Simulation summary

1. Ti6PtGe2 (P-62m), (10-10) surface, 18.6 Å film: PET-OMat-S (machine-learned potential) E_surf 1.94 J/m^2
2. Hf6C3N2O (C2/m), (100) surface, 13.7 Å film: MS-B86bl (remark: doubtful: it includes the strain energy of another functional's geometry) E_surf 1.89 J/m^2
3. Hf2AlSi2 (Immm), (100) surface, 7.7 Å film: r2SCAN+rVV10+SOC E_surf 2.08 J/m^2
4. NiFe (I4_1/amd, no. 141), (001) slab, film thickness 12.4 Å: PBEsol+SOC (remark: doubtful: it includes the strain energy of another functional's geometry) E_surf 2.61 J/m^2
5. BaMgBiH (P4/nmm), (101) surface, 8.4 Å film: DFT (LDA) (remark: doubtful: it includes the strain energy of another functional's geometry) E_surf 0.65 J/m^2
6. MnNi3 (R-3m, no. 166), (0001) slab, film thickness 4.0 Å: hybrid DFT (HSE06) (remark: doubtful: it includes the strain energy of another functional's geometry) E_surf 1.72 J/m^2
7. AgCu3 (Imma, no. 74), (001) slab, film thickness 14.7 Å: mBEEF (remark: doubtful: it includes the strain energy of another functional's geometry) E_surf 0.85 J/m^2
8. Pb3SeTe2 (Immm), (001) surface, 20.1 Å film: WC (remark: doubtful: it includes the strain energy of another functional's geometry) E_surf 0.40 J/m^2
9. Rh8Pd (I4/mmm), (110) surface, 11.4 Å film: PET-OMat-S (machine-learned potential) E_surf 2.46 J/m^2
10. Zr2TiVN4 (R3m, no. 160), (11-20) slab, film thickness 6.2 Å: HSE03 (remark: doubtful: it includes the strain energy of another functional's geometry) E_surf 2.46 J/m^2
11. AgCu (R-3m, no. 166), (11-20) slab, film thickness 5.5 Å: EAM (force field) E_surf 1.13 J/m^2
12. ordered InP0.75As0.25 (R3m, no. 160), (11-20) slab, film thickness 8.4 Å: hybrid DFT (HSE06) E_surf 0.62 J/m^2
13. Zr6GeBi2 (P-62m, no. 189), (10-10) slab, film thickness 19.8 Å: HISS (remark: doubtful: it includes the strain energy of another functional's geometry) E_surf 1.45 J/m^2
14. LaRhNiSnAs (P4/nmm), (100) surface, 8.6 Å film: vdW-DF-cx (remark: doubtful: it includes the strain energy of another functional's geometry) E_surf 1.28 J/m^2
15. BaCo2N2 (I4/mcm, no. 140), (101) slab, film thickness 5.0 Å: DFT (r2SCAN) E_surf 1.07 J/m^2
16. MoPt3 (Pmmm), (110) surface, 6.8 Å film: HSEsol (remark: doubtful: it includes the strain energy of another functional's geometry) E_surf 2.30 J/m^2
17. Zr8N3O2 (C2/m, no. 12), (100) slab, film thickness 15.6 Å: DFT (r2SCAN) E_surf 1.84 J/m^2
18. Nb4AlC2As (P-6m2, no. 187), (11-20) slab, film thickness 4.8 Å: hybrid DFT (HSE06) (remark: doubtful: it includes the strain energy of another functional's geometry) E_surf 2.50 J/m^2
19. PdNi7 (R-3m), (11-20) surface, 6.3 Å film: optPBE-vdW (remark: doubtful: it includes the strain energy of another functional's geometry) E_surf 2.04 J/m^2
20. Ti2MoCu (P4/mmm, no. 123), (110) slab, film thickness 4.5 Å: r2SCAN+SOC (remark: doubtful: it includes the strain energy of another functional's geometry) E_surf 2.11 J/m^2
21. MoPd2Ge3 (Pmc21), (110) surface, 10.0 Å film: DFT-PBEsol E_surf 1.70 J/m^2
22. Ta2WB2 (P4/mbm, no. 127), (100) slab, film thickness 9.1 Å: AM05 (remark: doubtful: it includes the strain energy of another functional's geometry) E_surf 4.21 J/m^2
23. La2NiCuO6 (R-3, no. 148), (11-20) slab, film thickness 5.4 Å: DFT (r2SCAN) E_surf 1.10 J/m^2
24. CoCu3Al (I4mm, no. 107), (110) slab, film thickness 5.6 Å: DFT (r2SCAN) E_surf 1.59 J/m^2
25. NbW3Mo2 (Imma, no. 74), (010) slab, film thickness 9.5 Å: DFT-PBEsol E_surf 4.01 J/m^2
26. ScMoO4F (C2/m, no. 12), (001) slab, film thickness 14.8 Å: MS0 (remark: doubtful: it includes the strain energy of another functional's geometry) E_surf 0.48 J/m^2
27. ZrAu2 (I4/mmm, no. 139), (100) slab, film thickness 5.3 Å: MACE-MPA-0 (machine-learned potential) E_surf 1.51 J/m^2
28. Hg5S2Se2Te (I-4m2), (100) surface, 8.7 Å film: DFT (LDA) (remark: doubtful: it includes the strain energy of another functional's geometry) E_surf 0.30 J/m^2
29. orthorhombic calcium metagermanate perovskite, (001) slab, film thickness 5.3 Å: SCAN+rVV10 (remark: doubtful: it includes the strain energy of another functional's geometry) E_surf 1.25 J/m^2
30. CoPd4Al5 (P4/mmm, no. 123), (101) slab, film thickness 8.7 Å: HSE12s (remark: doubtful: it includes the strain energy of another functional's geometry) E_surf 1.96 J/m^2
31. InZnVF6 (P312), (11-20) surface, 8.0 Å film: DFT-PBEsol E_surf 0.38 J/m^2
32. Fe2Si (P-3m1), (11-20) surface, 3.9 Å film: hybrid DFT (HSE06) (remark: doubtful: it includes the strain energy of another functional's geometry) E_surf 1.07 J/m^2